Calculated properties

Q: What does detailed balance with unit sticking on optB88-vdW//rev-vdW-DF2 give for cyclo[CH2CH2CH2CH2CH2CH2] adsorbed on Al-terminated γ-TiAl(110) (remark: the same calculation in rev-vdW-DF2 missed its lab check on binding energies)?
A: The log₁₀ of the desorption rate coefficient in s⁻¹ at 200 °C is 10.4, the log₁₀ of the desorption rate coefficient in s⁻¹ at 300 °C is 11.1 and the log₁₀ of the desorption rate coefficient in s⁻¹ at 400 °C is 11.6.

Q: What does detailed balance with unit sticking on r2SCAN+rVV10//rev-vdW-DF2 give for AlCl3 adsorbed on the Ir (111) facet (remark: the same calculation in rev-vdW-DF2 missed its lab check on binding energies)?
A: The log₁₀ of the desorption rate coefficient in s⁻¹ at 200 °C is -8.7, the log₁₀ of the desorption rate coefficient in s⁻¹ at 300 °C is -4.3 and the log₁₀ of the desorption rate coefficient in s⁻¹ at 400 °C is -1.3.

Q: What does detailed balance with unit sticking on r2SCAN+rVV10//rev-vdW-DF2 give for SiH2Cl2 adsorbed on Si-terminated NbSi2(10-12) (remark: the same calculation in rev-vdW-DF2 missed its lab check on binding energies; some starts fell apart, so it may be short-lived)?
A: The log₁₀ of the desorption rate coefficient in s⁻¹ at 200 °C is 7.1, the log₁₀ of the desorption rate coefficient in s⁻¹ at 300 °C is 8.8 and the log₁₀ of the desorption rate coefficient in s⁻¹ at 400 °C is 9.9.

Q: What does detailed balance with unit sticking on RPBE//rev-vdW-DF2 give for CH3C(CH3)NH adsorbed on Mo(110) (remark: the same calculation in rev-vdW-DF2 missed its lab check on binding energies)?
A: The log₁₀ of the desorption rate coefficient in s⁻¹ at 200 °C is 9.7, the log₁₀ of the desorption rate coefficient in s⁻¹ at 300 °C is 11.2 and the log₁₀ of the desorption rate coefficient in s⁻¹ at 400 °C is 12.2.

Task: estimate the detailed balance with unit sticking on RPBE//rev-vdW-DF2 result for I adatom on Ni/Si-terminated NiSi(111) (remark: the same calculation in rev-vdW-DF2 missed its lab check on binding energies).
Answer: log₁₀ of the desorption rate coefficient in s⁻¹ at 200 °C -10.4, log₁₀ of the desorption rate coefficient in s⁻¹ at 300 °C -6.2 and log₁₀ of the desorption rate coefficient in s⁻¹ at 400 °C -3.2

Q: What does detailed balance with unit sticking on r2SCAN+rVV10//rev-vdW-DF2 give for surface-bound SiBr2 on (10-11)-oriented hexagonal MoSi2 with silicon termination (remark: the same calculation in rev-vdW-DF2 missed its lab check on binding energies; some starts fell apart, so it may be short-lived)?
A: The log₁₀ of the desorption rate coefficient in s⁻¹ at 200 °C is -11.5, the log₁₀ of the desorption rate coefficient in s⁻¹ at 300 °C is -6.6 and the log₁₀ of the desorption rate coefficient in s⁻¹ at 400 °C is -3.1.

Task: estimate the detailed balance with unit sticking on r2SCAN+rVV10//rev-vdW-DF2 result for AlCpCl2 adsorbed on Al/Rh-terminated RhAl(110) (remark: the same calculation in rev-vdW-DF2 missed its lab check on binding energies).
Answer: log₁₀ of the desorption rate coefficient in s⁻¹ at 200 °C -12.7, log₁₀ of the desorption rate coefficient in s⁻¹ at 300 °C -7.2 and log₁₀ of the desorption rate coefficient in s⁻¹ at 400 °C -3.4

Q: What does detailed balance with unit sticking on r2SCAN+rVV10//rev-vdW-DF2 give for Si-terminated IrSi(011) slab (axes b < a < c) carrying adsorbed CH3NH2 (remark: the same calculation in rev-vdW-DF2 missed its lab check on binding energies)?
A: The log₁₀ of the desorption rate coefficient in s⁻¹ at 200 °C is -1.6, the log₁₀ of the desorption rate coefficient in s⁻¹ at 300 °C is 1.5 and the log₁₀ of the desorption rate coefficient in s⁻¹ at 400 °C is 3.7.

Task: estimate the detailed balance with unit sticking on r2SCAN+rVV10//rev-vdW-DF2 result for atomic F adsorbed on Si-terminated ZrSi2(021) (axes c < a < b) (remark: the same calculation in rev-vdW-DF2 missed its lab check on binding energies).
Answer: log₁₀ of the desorption rate coefficient in s⁻¹ at 200 °C -41.1, log₁₀ of the desorption rate coefficient in s⁻¹ at 300 °C -31.4 and log₁₀ of the desorption rate coefficient in s⁻¹ at 400 °C -24.6

Task: estimate the detailed balance with unit sticking on optB88-vdW//rev-vdW-DF2 result for SiHI3 adsorbed on Si-terminated Mo5Si3(110) (remark: the same calculation in rev-vdW-DF2 missed its lab check on binding energies).
Answer: log₁₀ of the desorption rate coefficient in s⁻¹ at 200 °C 8.1, log₁₀ of the desorption rate coefficient in s⁻¹ at 300 °C 9.6 and log₁₀ of the desorption rate coefficient in s⁻¹ at 400 °C 10.7

Task: estimate the detailed balance with unit sticking on r2SCAN+rVV10//rev-vdW-DF2 result for AlH3 adsorbed on Al/Sc-terminated Al3Sc(111) (remark: the same calculation in rev-vdW-DF2 missed its lab check on binding energies; some starts fell apart, so it may be short-lived).
Answer: log₁₀ of the desorption rate coefficient in s⁻¹ at 200 °C -6.0, log₁₀ of the desorption rate coefficient in s⁻¹ at 300 °C -2.2 and log₁₀ of the desorption rate coefficient in s⁻¹ at 400 °C 0.4

Q: What does detailed balance with unit sticking on rev-vdW-DF2 give for SiF4 on CsCl-type RuSi(110) terminated by both Ru and Si (remark: this method missed its lab check on binding energies)?
A: The log₁₀ of the desorption rate coefficient in s⁻¹ at 200 °C is 13.2, the log₁₀ of the desorption rate coefficient in s⁻¹ at 300 °C is 13.3 and the log₁₀ of the desorption rate coefficient in s⁻¹ at 400 °C is 13.4.